Computed values

## Pb3TiO5 (space group P21), Al substituting for Pb (site 2 of 3), 1 in 12
DFT (PBEsol) results
total spin moment m_s of the cell: 1 Bohr magnetons

## Ba2In6Sn(11-20) surface (space group P-3m1, #164), 13.5 Å thick film
r2SCAN meta-GGA results
electronic density of states near the Fermi level (within about 0.2 eV): 0.405 states/eV per atom

## La2NiGa6 (space group Fm-3m, #225)
SevenNet-0 (machine-learned potential) results
remark: without LO-TO splitting
highest optical phonon frequency at Γ: 218 cm-1

## CsClF2 (space group C2/m, #12), substitutional Se on the Cl site (Se_Cl), 1-in-8 replacement
LC-ωPBE results
remark: doubtful
calculated widest DOS gap near the Fermi level E_F: 7.739 eV

## Co4Zn (space group I4/m, #87)
OFR2 results
magnetic moment per atom: 1.3 μB/atom

## Sn2Si4C5Ge (space group P2, #3), neutral Si self-interstitial (Si_i), 24-site supercell, all Δμ = 0 relative to the elemental phases
DFT (PBEsol) results
ΔE_f: 4.3 eV

## K4V2O7 (space group C2/m, #12), substitutional Se on the O site (Se_O) (site 1 of 3), dopant: Se, 14.3%
HSE06 hybrid DFT results
remark: doubtful
unit-cell parameter a: 10.30 Å

## TaRuCoGa(110) surface (space group F-43m, #216), 8.5 Å thick film
DFT (PBEsol) results
average nearest-neighbor distance: 2.502 Å
film thickness (nucleus to nucleus): 6.796 Å
smallest interatomic separation: 2.438 Å

## Ga2SnBi2 (space group I4/mmm, #139), substitutional Ag on the Bi site (Ag_Bi), 1-in-10 replacement
DFT (PBEsol) results
electronic density of states near the Fermi level (within about 0.4 eV): 0.500 states/eV per atom

## La3SnSb2(010) surface (space group Immm, #71), 9.7 Å thick film
HSE12s results
remark: doubtful: it includes the strain energy of another functional's geometry
surface energy: 0.6 J/m2

## high-pressure clinoenstatite (MgSiO3), substitutional Nb on the Si site (Nb_Si), 1-in-8 replacement
DFT (PBEsol) results
total spin moment m_s of the cell: 1 Bohr magnetons

## InGa5N5Sb (space group P3m1, #156), neutral Ga vacancy (V_Ga) (site 5 of 5), 36-site supercell, all Δμ = 0 relative to the elemental phases
r²SCAN-L results
remark: doubtful: it includes the strain energy of another functional's geometry
ΔE_f: 6.4 eV

## MgLaPd4In2 (space group R-3m)
DFT (PBEsol) results
minimum optical phonon frequency ω_min at the Γ point (imaginary modes negative): 51.75 cm-1

## Cs5AuBr4(110) surface (space group I4/mmm, #139), 14.4 Å thick film
r²SCAN+SOC results
remark: doubtful: it includes the strain energy of another functional's geometry
surface energy: 0.1 J/m2

## Cd4HgSeTe4 (space group Cm, #8), substitutional Zn on the Cd site (Zn_Cd) (site 4 of 4), 1-in-12 replacement
r2SCAN meta-GGA results
energy of substitution: 0.0 eV

## MoW7N8 (space group Imm2, #44)
HSE06 hybrid DFT results
calculated electronic band gap: 0.0 eV

## Cr2Te2BrI (space group Pmm2, #25), nanosheet, 2L
HSE06+D3(BJ) results
electronic density of states near the Fermi level (within about 0.2 eV): 0.094 states/eV per atom
spin polarization near the Fermi level: 64.40 %
maximum atom-resolved spin moment: 3.335 Bohr magnetons

## TiCu2Ga (space group Fm-3m, #225), substitutional Pt on the Cu site (Pt_Cu), 1-in-16 replacement
DFT-LDA results
electronic density of states near the Fermi level (within about 0.4 eV): 0.429 states/eV per atom

## α-BaHfP2O8
HISS results
calculated widest DOS gap near the Fermi level E_F: 7.750 eV
calculated E_LUMO − E_HOMO: 7.750 eV

## KLiTa2O6 (space group R3, #146)
HSE06 hybrid DFT results
calculated electronic band gap: 4.4 eV

## PtCu2Al (space group I-4m2)
EAM (force field) results
bulk modulus B: 128 GPa

## Nb4GeSe8(001) surface (space group F-43m, #216), 15.6 Å thick film
r2SCAN meta-GGA results
surface energy: 0.2 J/m2

## SrCa3Si2 (space group Pmc21, #26)
B3PW91 results
calculated electronic band gap: 1.3 eV

## Zr2Sn3S5Se5 (space group P1)
HLE17 results
calculated widest DOS gap near the Fermi level E_F: 0.361 eV
calculated E_LUMO − E_HOMO: 0.361 eV